β-Si3N4(0001) with OH and NH coverages of 6.0 and 6.0 nm⁻², etch step (*N)2(*NH)Si(OH) + HF(g) + NH3(g) → (*N)2SiF(OH)···*NH2 + NH3(g) (HF adding across the Si-N back bond (to *NH), with NH3 as the proton's relay), 1.50 nm² slab model | RPBE//r²SCAN+rVV10 (remark: not checked against measurements; a proton is already shared or passed in the adsorbed state; the surface is metastable, as it has a lower form) | co-adsorption energy of the two reactant molecules (negative if bound): -0.80 eV
(101) α-cristobalite SiO2 bearing 4.9 NH2 groups per nm², etch step (*O)SiF3 + HF(g) + H2O(g) → *OH + H2O(g) + SiF4(g) (HF breaking the last Si-O back bond, with H2O as the proton's relay; once the site has reacted with 2 HF), 1.63 nm² slab model | HSE06-D3(BJ)//r²SCAN+rVV10 with a ωB97M-V cluster correction (remark: not checked against measurements; a proton is already shared or passed in the adsorbed state; the surface is metastable, as it has a lower form) | co-adsorption energy of the two reactant molecules (negative if bound): -1.12 eV
H-terminated Ge(110) (one H per surface Ge atom), etch step (*Ge)(*GeH)2GeF + HF(g) + H2O(g) → (*GeH)2GeF2 + *GeH + H2O(g) (HF breaking the Ge-Ge back bond, with H2O as the proton's relay), 1.36 nm² slab model | RPBE//r²SCAN+rVV10 (remark: not checked against measurements) | co-adsorption energy of the two reactant molecules (negative if bound): -0.47 eV | ΔE (separated reactants → separated products): 0.17 eV | ΔE (separated reactants → adsorbed products): 0.60 eV | desorption energy E_des of the volatile product: -0.42 eV